Simulation summary

Q: What does MS-B86bl give for a thin film exposing the (111) face of tantalum dihydride (ca. 10 Å thick, outermost hydrogen exchanged for oxygen)?
A: The workfunction is 4.8 eV.